Compound & Space group & Case & Functional & ⟨d(Si–As)⟩ (defect Si, 4 neighbors, 64-site cell, 1 k-point) [angstrom] \\
\hline
CuAu-I ordered GaInAs$_2$ & P$\bar{4}$m2 & pair made of a silicon-on-indium substitution and a gallium-site vacancy, ordered alloy with In and Ga on alternating (001) layers, whereas the actual alloy is largely random, charge -2, local symmetry C1 & HSE06 at r2SCAN's lattice & 2.413 \\